First-principles data

With r2SCAN meta-GGA, we obtain for AlAc3O6 in Cmc21, #36 a net moment of 0.00 μB per atom. With r2SCAN, of the electrons alone, we obtain for MgCuTlTe2 in I-4m2, #119 a birefringence of 0.051 and a refractive index of 3.060.